{"compound": "Li5NbO5", "space_group": "C2/m", "method": "SevenNet-l3i5 (machine-learned potential)", "lowest optical-branch frequency at the BZ center (negative for an imaginary mode) [1/cm]": -40.54}
{"compound": "AuPZr2O6", "space_group": "P4/mmm", "method": "MACE-MPA-0 (machine-learned potential)", "formation energy per atom [eV atom⁻¹]": -1.67}
{"compound": "Sc2NbVAl4Sb4", "space_group": "C222", "method": "PW91", "calculated band gap [eV]": 0.00}
{"compound": "ZrSiC2", "space_group": "P3m1", "system": "-1% biaxial strain in the (0001) plane", "method": "PBE", "energy relative to the unstrained structure [meV atom⁻¹]": 2.714, "mean in-plane stress σ∥ (positive = tensile) [GPa]": -3.154}
{"compound": "Na2H8AsPO10", "space_group": "Pm", "system": "at 9 GPa", "method": "r2SCAN", "longest O bond length in the first coordination shell [Å]": 1.698, "change in cell volume [%]": -14.98}
{"compound": "Bi4O4Cl3Br", "space_group": "Amm2", "system": "+3% biaxial strain in the (001) plane, other dimensions held", "method": "SevenNet-0+D3(BJ) (machine-learned potential)", "energy relative to the unstrained structure [meV atom⁻¹]": 17.77, "mean in-plane stress σ∥ (positive = tensile) [GPa]": 4.628}
{"compound": "GeSi2O6", "space_group": "C222", "system": "at 6 GPa", "method": "PBE", "calculated band gap [eV]": 4.74}
{"compound": "Ca2TiSnO6", "space_group": "Pmm2", "method": "PBE", "calculated minimum vertical band gap [eV]": 3.322}
{"compound": "MoSeTe", "space_group": "P-6m2", "method": "PBE", "calculated minimum vertical band gap [eV]": 0.536}
{"compound": "Ba10As5ClBr4", "space_group": "R-3m", "method": "PBEsol", "volume [Å³ per atom]": 37.2}
{"compound": "orthorhombic calcium hydride", "method": "GLLB-SC", "directionally averaged hole effective mass (harmonic mean) [mₑ]": 1.750}
{"compound": "YSc2N3", "space_group": "P-3m1", "method": "WC", "formation energy per atom [eV atom⁻¹]": -2.22}
{"compound": "Ni4TiAl3", "space_group": "Im-3m", "system": "on the lattice of Ni4Al3Sn", "method": "PBEsol", "K0 [GPa]": 144}
{"compound": "YNiSnSb", "space_group": "I-42d", "method": "PBE", "magnetization M [μB per atom]": 0.00}
{"compound": "TiVO4", "space_group": "I-4m2", "method": "CHGNet 0.3.0 (machine-learned potential)", "C11 [GPa]": 182.6, "C12 [GPa]": 213.1, "C13 [GPa]": 119.1, "C33 [GPa]": 155.3, "C44 [GPa]": 27.90}
{"compound": "MnFeGe2", "space_group": "P2_1", "system": "+1.6% uniaxial strain along [100]", "method": "r2SCAN", "density of electronic states g(E) within roughly 0.2 eV on either side of the Fermi level [states/eV per atom]": 0.508, "spin polarization near the Fermi level [%]": -5.76, "max. atomic spin moment ms [μ_B]": 2.744}
{"compound": "CuGaSSe", "space_group": "Cc", "system": "+1.2% biaxial strain in the (100) plane", "method": "PBE", "volume [Å³ per atom]": 21.4}
{"compound": "WMoSe2Te2", "space_group": "P3m1", "system": "-1.6% uniaxial strain along [1-100]", "method": "GW (G0W0 from PBE)", "remark": "doubtful", "calculated band gap [eV]": 0.85}
{"compound": "fcc cobalt", "experiment": "Debye temperature = 410 K (cubic)", "method": "PBE", "Debye temperature (elastic) [K]": 509.2}
{"compound": "In2Ga2AlAs5", "space_group": "R3m", "system": "R3m order with 29% unlike pairs", "method": "PBEsol", "volume [Å³ per atom]": 24.8}
{"compound": "CrBr3 (chromium(III) bromide)", "system": "2D sheet", "method": "PBEsol", "formation energy per atom [eV atom⁻¹]": -0.94}
{"compound": "VZr2N3", "space_group": "P-3m1", "method": "PET-OMAD-S (machine-learned potential)", "remark": "without LO-TO splitting", "top zone-centre optical mode [1/cm]": 571}
{"compound": "Ni3Fe", "space_group": "R-3m", "method": "MACE-MPA-0 (machine-learned potential)", "structural energy difference relative to the Pmmn form [meV atom⁻¹]": 67.14}
{"compound": "HfSO5", "space_group": "Pnma", "method": "PBE", "CBM effective mass [mₑ]": 0.95}